[HSE06] GaNi2Y (R-3m): bulk modulus = 99 GPa
[MACE-MPA-0 (machine-learned potential)] Ag2Ba (P6/mmm): bulk modulus = 29 GPa
[PBEsol] Al2Ga2PSb3 (P3m1): bulk modulus = 58 GPa
[SevenNet-l3i5 (machine-learned potential)] CdPb2S3 (Immm): bulk modulus = 60 GPa
[PBEsol] In2ZnMg2Se6 (P1): bulk modulus = 34 GPa
[SevenNet-l3i5+D3(BJ) (machine-learned potential)] CaAs2S4 (R-3m): bulk modulus = 50 GPa
[PET-OMat-S (machine-learned potential)] Zn5MoSc2 (I4mm): bulk modulus = 92 GPa
[SevenNet-l3i5 (machine-learned potential)] GaTiSr2N (P4/mmm): bulk modulus = 55 GPa